Simulation summary

According to r2SCAN+DMFT at 600 K with a fixed double counting, Fe3Si (Fm-3m) (double counting: fixed, kelvin: 600) has a spectral weight on magnetic ions normalised to the total at the poorer edge of the DMFT energy gap, assigned 0 if there is no gap or a broad band sets it of 0.00 %.

According to r2SCAN+DMFT at 600 K with a fixed double counting, AlCoMn (I4mm, tetragonal) (double counting: fixed, kelvin: 600) has a spectral weight on magnetic ions normalised to the total at the poorer edge of the DMFT energy gap, assigned 0 if there is no gap or a broad band sets it of 0.00 %.

According to r2SCAN+DMFT at 600 K with a fixed double counting, B2 MnNi (Pm-3m) (double counting: fixed, kelvin: 600) has a spectral weight on magnetic ions normalised to the total at the poorer edge of the DMFT energy gap, assigned 0 if there is no gap or a broad band sets it of 0.00 %.